With PET-OMat-S (machine-learned potential), we obtain for Hf2CoN (space group Cmcm) a lowest optical phonon frequency at Γ (imaginary shown as negative) of 69.97 cm-1.
With PBEsol, we obtain for CsCl2 (space group C2/m) a lowest optical phonon frequency at Γ (imaginary shown as negative) of 20.26 cm-1, a direction-averaged optical dielectric constant of 3.216 and a long-wavelength index of refraction (isotropic average) of 1.793.
Calculations on CsLiS (space group R-3m) with PBEsol yield a lowest optical phonon frequency at Γ (imaginary shown as negative) of 37.21 cm-1.
With PBEsol, we obtain for MgZnSSe (space group P6_3mc, No. 186) (at a pressure of 1 GPa) a lowest optical phonon frequency at Γ (imaginary shown as negative) of 37.97 cm-1, a mean κ_lat (T = 300 K) of 11.84 W/m·K, a κL perpendicular to c at 300 K of 13.69 W/m·K, a lattice thermal conductivity κL along c at 300 K of 8.151 W/m·K and a lattice thermal conductivity (κxx + κyy + κzz)/3 at 300 K with one isotope per element of 12.32 W/m·K.
Calculations on In3AlP2As2 (space group P3m1, No. 156) (ε_[1-100] = -1.5%, uniaxial) with r2SCAN yield a lowest optical phonon frequency at Γ (imaginary shown as negative) of 38.45 cm-1.
With SevenNet-0 (machine-learned potential), we obtain for Au5In (space group P-62m) (remark: doubtful: it relaxed to a cell whose proportions differ from the given one's by over 8%) a lowest optical phonon frequency at Γ (imaginary shown as negative) of 29.25 cm-1.
Calculations on wurtzite BeSe (space group P6_3mc, No. 186) ([1-100], [11-20] shear strain component = +3%) with r2SCAN yield a lowest optical phonon frequency at Γ (imaginary shown as negative) of 100.2 cm-1, a mean κ_lat (T = 300 K) of 80.75 W/m·K, a κL perpendicular to c at 300 K of 81.18 W/m·K, a lattice thermal conductivity κL along c at 300 K of 79.91 W/m·K and a lattice thermal conductivity (κxx + κyy + κzz)/3 at 300 K with one isotope per element of 182.1 W/m·K.
With PBEsol, we obtain for NbPt2 (space group Cmcm, No. 63) (remark: doubtful: this method may have relaxed the cell to another structure than the given one) a lowest optical phonon frequency at Γ (imaginary shown as negative) of 81.83 cm-1, a dimensionless electron–phonon coupling λel-ph of 0.396 and a 300 K electron mean free path of 4.925 nm.
Calculations on FePdCu2 (space group P4mm, No. 99) with PBEsol yield a lowest optical phonon frequency at Γ (imaginary shown as negative) of 123.1 cm-1.
Calculations on BaSrIr2Ge6 (space group Amm2, No. 38) with MACE-MPA-0 (machine-learned potential) yield a lowest optical phonon frequency at Γ (imaginary shown as negative) of 76.03 cm-1.
With MACE-MPA-0+D3(BJ) (machine-learned potential), we obtain for Be2CdHgSe4 (space group I-4) a lowest optical phonon frequency at Γ (imaginary shown as negative) of 47.71 cm-1.
With PET-OMat-S (machine-learned potential), we obtain for Cd3MoN4 (space group Pmn21) a lowest optical phonon frequency at Γ (imaginary shown as negative) of 63.44 cm-1.